DFT results

Crystal	Space group	Case	Theory	Result	measured
Mo2Te3S	-	sheet, +4.8% biaxial strain in its plane	SevenNet-0 (machine-learned potential)	wavenumber of the lowest-lying optical phonon at the Brillouin zone centre (negative if imaginary) 58.58 cm^-1	-
BiScO3	P4mm	at 8 GPa	MACE-MPA-0 (machine-learned potential)	wavenumber of the lowest-lying optical phonon at the Brillouin zone centre (negative if imaginary) -112.4 cm^-1	-
gamma-SnF2	-	+2% isotropic strain within the (001) plane	GGA-PBEsol	wavenumber of the lowest-lying optical phonon at the Brillouin zone centre (negative if imaginary) 42.86 cm^-1; mean electronic dielectric constant ε∞ 3.585; zero-frequency electronic refractive index (directional average) 1.893; Δn (ne − no) 0.006	-
wurtzite GaAs	-	uniaxial strain ε = -1.5% along [11-20]	revPBE	wavenumber of the lowest-lying optical phonon at the Brillouin zone centre (negative if imaginary) 59.20 cm^-1	-
Ba2GaTaO6	P4/mmm	+2.4% (100) biaxial strain, out-of-plane dimension fixed	r²SCAN	wavenumber of the lowest-lying optical phonon at the Brillouin zone centre (negative if imaginary) -125.6 cm^-1	-
NbS2	-	2D form	GFN1-xTB (tight binding)	wavenumber of the lowest-lying optical phonon at the Brillouin zone centre (negative if imaginary) 124.4 cm^-1	-
B2 YRh	-	uniaxial strain ε = -2.25% along [001]	PET-OMAD-S (machine-learned potential)	wavenumber of the lowest-lying optical phonon at the Brillouin zone centre (negative if imaginary) 147.7 cm^-1	-
Ge2Bi2Te5	Cm	-	MACE-MPA-0 (machine-learned potential)	wavenumber of the lowest-lying optical phonon at the Brillouin zone centre (negative if imaginary) -84.75 cm^-1	-
MgSnS2	P4/nmm	-	rVV10	wavenumber of the lowest-lying optical phonon at the Brillouin zone centre (negative if imaginary) -83.95 cm^-1	-
Al3AsSb2	I-4m2	-	PBE+D3	wavenumber of the lowest-lying optical phonon at the Brillouin zone centre (negative if imaginary) 63.55 cm^-1	-
KZnInH6	P-6m2	-	MACE-MPA-0 (machine-learned potential)	wavenumber of the lowest-lying optical phonon at the Brillouin zone centre (negative if imaginary) -202.9 cm^-1	-
HfTiO4	I-4m2	-	RPBE	wavenumber of the lowest-lying optical phonon at the Brillouin zone centre (negative if imaginary) -182.8 cm^-1	-
LaAlO3	I4/mcm	+2% biaxial strain in the (001) plane	GGA-PBE	wavenumber of the lowest-lying optical phonon at the Brillouin zone centre (negative if imaginary) -86.16 cm^-1; mean electronic dielectric constant ε∞ 4.713; zero-frequency electronic refractive index (directional average) 2.171; Δn (ne − no) 0.024	unstrained LaAlO3 (R-3c): refractive index 2 (single crystal, at 611 nm); unstrained LaAlO3 (phase not stated): electronic permittivity 4
SrMnPb2	P4/nmm	-	PET-OMat-S (machine-learned potential)	wavenumber of the lowest-lying optical phonon at the Brillouin zone centre (negative if imaginary) 27.88 cm^-1	-
CuPt-ordered GaAlAs2	-	uniaxial strain ε = -4.5% along [0001]	GGA-PBE	wavenumber of the lowest-lying optical phonon at the Brillouin zone centre (negative if imaginary) 60.54 cm^-1	-
scheelite SrWO4	I41/a	-	GGA-PBEsol	wavenumber of the lowest-lying optical phonon at the Brillouin zone centre (negative if imaginary) 67.27 cm^-1; mean electronic dielectric constant ε∞ 3.646; zero-frequency electronic refractive index (directional average) 1.909; Δn (ne − no) 0.017	refractive index 1.8618 (at 589 nm, in the basal plane)